First-principles data

AgLaSn intermetallic [P6_3/mmc]
functional: HSE06
energy of formation: -0.7 eV/atom

Mg2Sb2SeS3I2 [Cm]
functional: r2SCAN
energy of formation: -0.9 eV/atom

Mg3Au2Ag intermetallic [P4/mmm]
functional: AM05
energy of formation: -0.5 eV/atom

Ir2Ni4In2BC [I4/mmm]
functional: SevenNet-l3i5 (machine-learned potential)
energy of formation: -0.1 eV/atom

Li6YLuBi4 intermetallic [C2/m]
functional: WC
remark: doubtful: it includes the strain energy of another functional's geometry
energy of formation: -0.7 eV/atom

Ag2CdGeSe2Te2 [C2]
functional: r²SCAN+SOC
remark: doubtful: it includes the strain energy of another functional's geometry
energy of formation: -0.3 eV/atom

Sc3RuAl3Sn2 intermetallic [P-62m]
functional: OFR2
remark: doubtful: it includes the strain energy of another functional's geometry
energy of formation: -0.7 eV/atom

indium sulfide (In2S3) [C2/m]
functional: HSE06
remark: doubtful: it includes the strain energy of another functional's geometry
energy of formation: -0.6 eV/atom
experiment: In2S3 (I41/amd): formation enthalpy -355.8 kJ/mol (298 K)

SrLaS2F [P4/nmm]
functional: PET-MAD-S 1.6 (machine-learned potential)
energy of formation: -3.0 eV/atom

ZrHf2SSe5 [P3m1]
functional: HSE06
remark: doubtful: it includes the strain energy of another functional's geometry
energy of formation: -1.6 eV/atom

hafnium molybdenum nitride (HfMoN2) [Pmmn]
functional: PET-OMat-S (machine-learned potential)
energy of formation: -1.0 eV/atom

titanium tantalum tungsten nitride (Ti2TaWN2) [P4mm]
functional: PET-MAD-S 1.6 (machine-learned potential)
energy of formation: -0.6 eV/atom

titanium copper zinc germanide (TiCuZnGe) [Pmmm]
functional: r2SCAN
energy of formation: -0.3 eV/atom

BeAl2SiAs4 [I-42m]
functional: PET-OMat-S (machine-learned potential)
energy of formation: -0.3 eV/atom

Ga3AlP3N [Pmm2]
functional: BLYP
remark: doubtful: it includes the strain energy of another functional's geometry
energy of formation: -0.4 eV/atom

ZrTiBSe [P-6m2]
functional: PBEsol
energy of formation: -1.0 eV/atom